DFT (r2SCAN) gives orthorhombic BaMn$_{2}$O$_{3}$ [No. 71] (start: r²SCAN) a r²SCAN bandgap before the G₀W₀ correction of 1.41 eV.
DFT (r2SCAN) predicts that rhombohedral CrVO$_{3}$ [No. 161] (start: r²SCAN) has a r²SCAN bandgap before the G₀W₀ correction of 0.90 eV.